First-principles data

SrSiO3 (space group Pm-3m), Fe on Si's site / the study of a defect (r²SCAN, against HSE06's band edges) / defect's formation energy in mid-gap, under the growth that favours it -1.63 eV
lime (CaO), interstitial Ni / the study of a defect (r²SCAN, against HSE06's band edges) / defect's formation energy in mid-gap, under the growth that favours it 4.91 eV / interstitial's formation energy in mid-gap, from its element 4.91 eV
GaAl3P4 (space group P-43m), Zn on Ga's site / the study of a defect (r²SCAN, against HSE06's band edges, with one trapped carrier's self-interaction removed) / defect's formation energy in mid-gap, under the growth that favours it 0.22 eV
Bi2O2(SO4) (space group C2/c), interstitial Mg / the study of a defect (r²SCAN, against HSE06's band edges) / defect's formation energy in mid-gap, under the growth that favours it 2.75 eV / interstitial's formation energy in mid-gap, from its element -1.55 eV